Computed values

| crystal | symmetry | functional | E<sub>f</sub> [eV per atom] |
|---|---|---|---|
| MnNa<sub>4</sub>OF<sub>4</sub> | R3m | r²SCAN+U | -2.74 |
| Al<sub>2</sub>MnO<sub>5</sub> | C2/m | r²SCAN+U | -2.70 |
| Mo<sub>2</sub>FeMgO<sub>8</sub> | P2 | r²SCAN+U | -2.12 |
| NiKBr<sub>3</sub> | Pnma | r²SCAN+rVV10 | -1.20 |
| MnCrAs | P4/nmm | DFT-r2SCAN | -0.30 |
| SmCsSe<sub>2</sub> | P6<sub>3</sub>/mmc | DFT-r2SCAN | -2.02 |
| SrFrSb | Pnma | r²SCAN+rVV10 | -0.96 |
| barium digermanide | Imma | DFT-r2SCAN | -0.55 |
| Pb$_{2}$NiMnO$_{6}$ | R3 | r²SCAN+U | -1.33 |
| MgAl2S4 | P-3m1 | DFT-r2SCAN | -1.37 |
| lead manganite | Fd-3m | r²SCAN+rVV10 | -1.66 |
| NiBaSe<sub>2</sub> | P4/nmm | DFT-r2SCAN | -1.33 |
| GaNa<sub>3</sub>P<sub>2</sub> | Ibam | r²SCAN+rVV10 | -0.53 |
| Dy<sub>4</sub>Li<sub>6</sub>S<sub>9</sub> | P3m1 | DFT-r2SCAN | -2.00 |
| Al<sub>2</sub>Na<sub>4</sub>Si<sub>4</sub>O<sub>13</sub> | I-42m | DFT-r2SCAN | -2.78 |
| EuO(OH) | R-3m | DFT-r2SCAN | -2.37 |
| KC4Bi2 | P21/m | r²SCAN+rVV10 | -0.07 |
| triclinic LVOP | - | r²SCAN+U | -2.57 |
| Mg<sub>3</sub>CaCsP<sub>3</sub> | Pmm2 | HSEsol | -0.77 |
| Co<sub>2</sub>Y<sub>2</sub>Br | P6<sub>3</sub>/mmc | DFT-r2SCAN | -0.72 |
| Sr2YN2Cl | R-3m | DFT-r2SCAN | -1.69 |
| TiZr<sub>9</sub> | Amm2 | DFT-r2SCAN | 0.03 |
| Mn3Ni | Fm-3m | DFT-r2SCAN | -0.12 |
| SnAlSrH | P3m1 | DFT-r2SCAN | -0.55 |